Within LAK, zinc-blende GeC [F-43m] is found to have a mixing enthalpy (reference states: C and Ge, both in space group Fd-3m) of 374.0 meV atom⁻¹.